Crystal; Symmetry; Theory; Remark; Lowest optical phonon at the zone centre (negative if imaginary) [cm⁻¹]
Cu2AlTeSe2; Cmc21; MACE-MPA-0 (machine-learned potential); -; 47.58
IrSbP; P2_1/c, No. 14; PET-OMat-S (machine-learned potential); -; 94.71
Ru2CoCu; P-6m2, No. 187; PBEsol; -; 106.6
ZrIrNiAl; F-43m; PET-OMat-S (machine-learned potential); -; 102.5
La6AlSb2; P-62m, No. 189; PET-OMAD-S (machine-learned potential); -; -72.68
Sc8Hf2Zr; P-1, No. 2; PBEsol; doubtful: it relaxed to a cell whose proportions differ from the given one's by over 8%; 81.11
Zr2ZnC; Cmcm, No. 63; PET-OMAD-S (machine-learned potential); -; 96.48
NbNiSi; P4/nmm, No. 129; MACE-MPA-0 (machine-learned potential); -; 126.3
LaRhPdIn2; P4/nmm, No. 129; PET-OMAD-S (machine-learned potential); -; -35.65
MnNi3Zn2; P-3m1, No. 164; MACE-MPA-0 (machine-learned potential); -; 73.05
Ba8Au2P; C2/m, No. 12; MACE-MPA-0 (machine-learned potential); -; 25.93
Pb3Sn2SeTe4; Imm2, No. 44; MACE-MPA-0 (machine-learned potential); -; -31.76